DFT results

stannite-type CdCu2SiTe4, (001) slab | r²SCAN (remark: may be polar) | E_surf 0.84 J/m²